α-quartz GeO2 (space group P3121), Al on Ge's site, charge 0, spin 1/2, about C1 symmetry, nucleus: Ge with 4 O at 1.73 to 1.75 Å, 3.71 Å from the atom with the most spin by PBEsol on HSE06 geometries (remark: HSE06, which gave the structure, may spread the hole too far) → quadrupole coupling eQVzz/h of ⁷³Ge -11.9 MHz, net spin on the atom (in its Voronoi cell) 0.000 electrons
ferroelectric o-phase (Pca21) ZrO2 (001) layer between two grounded W (110) contacts, 8 cation planes thick, bcc W strained to fit the film, abrupt single-domain model, polarization counted from cubic fluorite, with 1/2 O added and 1/2 H added for each outermost cation at its top interface by PBEsol on r2SCAN+rVV10 geometries (remark: not checked against measurements) → difference between the polarities in the two interfaces' mean electron barrier (polarized up minus down) -0.18 eV, energy difference between the polarities (polarized up minus down) 0.09 J/m²